Computed values

InCdNaF₆ (#102) was studied in r²SCAN, where its electron mass m* in the basal (ab) plane equals 0.54 m0 and its electron mass parallel to the c-axis equals 0.51 m0.
Within r2SCAN+rVV10, CdTl₂LiBr₅ (#36) is found to have a formation enthalpy of -1.16 eV/atom.
Within r2SCAN+rVV10, C₈H₁₁NO₇ (#2) is found to have a C11 of 26.2 GPa, a C12 of 7.7 GPa, a C13 of 11.7 GPa, a C22 of 53.9 GPa, a C23 of 34.7 GPa and a C33 of 92.1 GPa.
Within r²SCAN, Pd₅Fe (#189) is found to have a maximum ρλ over the transport axes of 14.8 ×10⁻¹⁶ Ω m² and a degree of spin polarization of the current of 54 %.
Within r²SCAN, GaCu₂HoSr₂O₇ (#46) is found to have an electron mass parallel to the c-axis of 0.71 m0, an electron effective mass along the b axis of 0.71 m0 and an effective mass of electrons along the crystallographic a axis of 44 m0.
Within r2SCAN+U+rVV10, Co₂LiCs₃Br₈ (#164) is found to have an average Bader charge of Cs of 0.86 e, an average Bader charge of Li of 0.92 e, an average Bader charge of Co of 1.08 e and an average Bader charge of Br of -0.71 e.
Al₁₂Ca (#139) was studied in r²SCAN, where its abs. cross section per particle volume (small sphere in water, 400–700 nm) equals 4.2 μm²/μm³ and its abs. cross section per particle volume (small sphere in water, 700–1350 nm) equals 1.3 μm²/μm³.
AuSr₂Ba₄ (#12) was studied in r²SCAN, where its DOS(EF) (with SOC) equals 0.68 per eV per atom.